Computed values

crystal & system & functional & remark & result \\
\hline
Ge-doped GaP (F-43m, 6.25% of Ga sites substituted, 1.5×10²¹ cm⁻³) & periodic dopants in charge state q = 0, undoped lattice parameters from r2SCAN, w/o SOC & DFT-r2SCAN & not checked against measurements & VBM energy of the doped crystal relative to the pristine VBM, after alignment at the host cores -0.068 eV; spectral weight retained by the valence band edge 99 %; projection of the VBM state onto Ge 1.0 %; E_C(doped) − E_C(undoped) with the host cores aligned -0.178 eV; band-unfolding weight of the CBM state 80 %; fraction of the conduction band edge state on germanium 14 % \\
cubic BN (F-43m) doped with Sn on 6.25% of the B sites (5.3×10²¹ cm⁻³) & periodic dopants in charge state q = 0, undoped lattice parameters from r2SCAN, w/o SOC & DFT-r2SCAN & not checked against measurements & VBM energy of the doped crystal relative to the pristine VBM, after alignment at the host cores -0.033 eV; spectral weight retained by the valence band edge 85 %; projection of the VBM state onto Sn 4.7 %; E_C(doped) − E_C(undoped) with the host cores aligned -0.376 eV; band-unfolding weight of the CBM state 93 %; fraction of the conduction band edge state on tin 21 % \\
Be-doped InSb (F-43m, 2.3×10²⁰ cm⁻³, 1.56% of In sites substituted) & neutral dopants in a periodic supercell, lattice constants fixed at the undoped r2SCAN+rVV10 values, without SOC & LAK on r²SCAN geometries & not checked against measurements & VBM energy of the doped crystal relative to the pristine VBM, after alignment at the host cores 0.018 eV; spectral weight retained by the valence band edge 99 %; projection of the VBM state onto Be 0.2 %; E_C(doped) − E_C(undoped) with the host cores aligned 0.024 eV; band-unfolding weight of the CBM state 100 %; fraction of the conduction band edge state on beryllium 0.5 % \\
F-substituted 2H-WSe2 (P63/mmc, 1% of Se replaced, N_F = 3.2×10²⁰ cm⁻³) & bulk van der Waals crystal, ordered neutral dopants, lattice fixed at undoped-host r2SCAN+rVV10 values, m (Cs) site, without spin-orbit coupling & LAK on r²SCAN+rVV10 geometries & not checked against measurements; another form is close in energy, and other methods may prefer it & VBM energy of the doped crystal relative to the pristine VBM, after alignment at the host cores -0.003 eV; spectral weight retained by the valence band edge 99 %; projection of the VBM state onto F 0.1 %; VBM exchange splitting ΔE_ex (minority − majority) 0.010 eV; E_C(doped) − E_C(undoped) with the host cores aligned 0.001 eV; band-unfolding weight of the CBM state 94 % \\